Computed values

compound & symmetry & system & method & remark & result \\
\hline
O$_3$PY$_3$ & C2/m & free holes & r²SCAN with spin–orbit coupling & - & Seebeck coefficient at 900 K and a carrier concentration of 1e+18 cm⁻³ 690 μV K⁻¹; Seebeck coefficient at 900 K and a carrier concentration of 1e+19 cm⁻³ 492 μV K⁻¹; Seebeck coefficient at 900 K and a carrier concentration of 1e+20 cm⁻³ 295 μV K⁻¹; Seebeck coefficient at 900 K and a carrier concentration of 1e+21 cm⁻³ 103 μV K⁻¹ \\
BaF$_{12}$Sb$_2$ & P$\bar{1}$ & free holes & r²SCAN with spin–orbit coupling & The holes are so heavy that they may hop rather than move in bands, which the calculation assumes & Seebeck coefficient at 900 K and a carrier concentration of 1e+18 cm⁻³ 930 μV K⁻¹; Seebeck coefficient at 900 K and a carrier concentration of 1e+19 cm⁻³ 732 μV K⁻¹; Seebeck coefficient at 900 K and a carrier concentration of 1e+20 cm⁻³ 534 μV K⁻¹; Seebeck coefficient at 900 K and a carrier concentration of 1e+21 cm⁻³ 336 μV K⁻¹ \\
As$_4$KN$_3$O$_6$ & P6/mmm & CB electrons & r²SCAN with spin–orbit coupling & - & Seebeck coefficient at 900 K and a carrier concentration of 1e+18 cm⁻³ -616 μV K⁻¹; Seebeck coefficient at 900 K and a carrier concentration of 1e+19 cm⁻³ -420 μV K⁻¹; Seebeck coefficient at 900 K and a carrier concentration of 1e+20 cm⁻³ -241 μV K⁻¹; Seebeck coefficient at 900 K and a carrier concentration of 1e+21 cm⁻³ -132 μV K⁻¹ \\
Mg$_7$O$_{24}$Si$_8$ & C2/m & free holes & HSE06 with spin–orbit coupling & The holes are so heavy that they may hop rather than move in bands, which the calculation assumes & Seebeck coefficient at 900 K and a carrier concentration of 1e+18 cm⁻³ 724 μV K⁻¹; Seebeck coefficient at 900 K and a carrier concentration of 1e+19 cm⁻³ 527 μV K⁻¹; Seebeck coefficient at 900 K and a carrier concentration of 1e+20 cm⁻³ 326 μV K⁻¹ \\
BaNi$_2$P$_4$ & Immm & CB electrons & HSE06 with spin–orbit coupling & - & Seebeck coefficient at 900 K and a carrier concentration of 1e+18 cm⁻³ 18 μV K⁻¹; Seebeck coefficient at 900 K and a carrier concentration of 1e+19 cm⁻³ 18 μV K⁻¹; Seebeck coefficient at 900 K and a carrier concentration of 1e+20 cm⁻³ 17 μV K⁻¹; Seebeck coefficient at 900 K and a carrier concentration of 1e+21 cm⁻³ 15 μV K⁻¹ \\
Sr$_2$P$_4$O$_{12}$·6H$_2$O & P$\bar{1}$ & free holes & HSE06 with spin–orbit coupling & The holes are so heavy that they may hop rather than move in bands, which the calculation assumes & Seebeck coefficient at 900 K and a carrier concentration of 1e+18 cm⁻³ 823 μV K⁻¹; Seebeck coefficient at 900 K and a carrier concentration of 1e+19 cm⁻³ 624 μV K⁻¹; Seebeck coefficient at 900 K and a carrier concentration of 1e+20 cm⁻³ 426 μV K⁻¹; Seebeck coefficient at 900 K and a carrier concentration of 1e+21 cm⁻³ 229 μV K⁻¹ \\
HHoO & F$\bar{4}$3m & free holes & HSE06 hybrid DFT & - & Seebeck coefficient at 900 K and a carrier concentration of 1e+18 cm⁻³ 877 μV K⁻¹; Seebeck coefficient at 900 K and a carrier concentration of 1e+19 cm⁻³ 679 μV K⁻¹; Seebeck coefficient at 900 K and a carrier concentration of 1e+20 cm⁻³ 480 μV K⁻¹; Seebeck coefficient at 900 K and a carrier concentration of 1e+21 cm⁻³ 282 μV K⁻¹ \\
BeP$_4$Si$_2$Zn & I$\bar{4}$ & free holes & r²SCAN with spin–orbit coupling & - & Seebeck coefficient at 900 K and a carrier concentration of 1e+18 cm⁻³ 712 μV K⁻¹; Seebeck coefficient at 900 K and a carrier concentration of 1e+19 cm⁻³ 514 μV K⁻¹; Seebeck coefficient at 900 K and a carrier concentration of 1e+20 cm⁻³ 319 μV K⁻¹; Seebeck coefficient at 900 K and a carrier concentration of 1e+21 cm⁻³ 141 μV K⁻¹ \\